DFT results

Q: What does DFT-r2SCAN give for LiBe2(BO3)F2 (Ccc2)?
A: The density is 1.76 g/cm³, the energy above competing phases is 36 meV/atom and the cohesive energy is 5.86 eV/atom.